[r2SCAN on HSE06 geometries] wurtzite AlN, missing Al atom paired with Zr incorporated on the Al sublattice (VAl–ZrAl), charge -1, spin 1/2, about C1 symmetry, nucleus: N with 4 Al at 1.89 to 1.90 Å, 2.89 Å from the atom with the most spin, the higher in isotropic coupling's size of 2 such: e²Qq/h (¹⁴N) = -0.05 MHz, Voronoi spin population of the atom = 0.037 electrons